Compound  Case  Method  Remark  Result
V_O in a-In-Ga-Zn-O (In:Ga:Zn = 3:2:1)  realization no. 7 of the 174-atom cell  HISS + transition-state theory with r²SCAN prefactors  a learned potential made the glass; not checked against measurements  log10 D$_{eff}$ [cm²/s] (T = 100 °C, E$_F$ = CBM, trapping at q = 0) -21.8; log10 D$_{eff}$ [cm²/s] (T = 200 °C, E$_F$ = CBM, trapping at q = 0) -17.4; log10 D$_{eff}$ [cm²/s] (T = 300 °C, E$_F$ = CBM, trapping at q = 0) -14.5; log10 D$_{eff}$ [cm²/s] (T = 400 °C, E$_F$ = CBM, trapping at q = 0) -12.5
gaseous MoCl3Br2  name: dibromotrichloromolybdenum  ωB97X-D3(BJ)  -  zero point energy (ZPE) 0.169 eV; lowest harmonic vibrational frequency 20 cm⁻¹; highest ν$_{harm}$ 472 cm⁻¹
reaction RuCp2* → Ru(Cp)* + (Cp)* on Ru(0001) precovered with 1.3 (Cp) per nm²  supercell area of 1.59 nm²  harmonic transition-state theory on rev-vdW-DF2  this method missed its lab check on clean surfaces' barriers; DFT didn't follow the whole path; may be too fast, as any rise to the separated fragments isn't counted  log10 k$_f$(200 °C) in s⁻¹ 0.1; log10 k$_f$(300 °C) in s⁻¹ 2.3; log10 k$_f$(400 °C) in s⁻¹ 3.8; log10(reaction probability per collision from the gas) at 300 °C, site blocking by the layer ignored -8.0
the gas-phase dissociation CuCp(PH3)⁺ → CuCp⁺ + PH3  -  ωB97M-V//ωB97X-D3(BJ)  not checked against measurements  dissociation energy at 0 K 1.99 eV